Simulation summary

We ran rev-vdW-DF2 on ZrTiSnSe6 (P3m1) and found that its density of states within about 0.4 eV of the Fermi energy is 0.260 states/eV per atom.
When Hf at the Nb position (site 1 of 2) in monoclinic Nb6C5 (1 in every 18 substituted) is calculated with DFT-r2SCAN, the density of states within about 0.4 eV of the Fermi energy is 0.321 states/eV per atom.
We ran HSEsol on La2Ag3CuAl4 (C222) and found that its density of states within about 0.4 eV of the Fermi energy is 0.481 states/eV per atom.
We ran DFT-PBEsol on a neutral Nb-on-Ta antisite (14-fold site) in ordered Ta1.5Nb0.5Mo (P4/mmm) (24-site supercell) and found that its density of states within about 0.4 eV of the Fermi energy is 0.971 states/eV per atom.
We ran DFT-HSE06 on NbTa5C3 (P3m1) and found that its density of states within about 0.4 eV of the Fermi energy is 0.209 states/eV per atom.
When BiY2O2 (I4/mmm) is calculated with DFT-PBEsol, the density of states within about 0.4 eV of the Fermi energy is 0.122 states/eV per atom.
When Cd at the Ag position (next to 8 Ag and 4 Cu) in Cu4Ag5 (P31m) (6.67% Cd doping) is calculated with DFT-r2SCAN (remark: doubtful), the density of states within about 0.4 eV of the Fermi energy is 0.311 states/eV per atom.
We ran DFT (LDA) on Ge at the Ga position in GaZnAg (P3m1) (1 in every 9 substituted) (remark: doubtful) and found that its density of states within about 0.4 eV of the Fermi energy is 0.329 states/eV per atom.